K2Pu3O8(TeO3)2 (P-1, no. 2) by HSE => computed energy gap 2.69 eV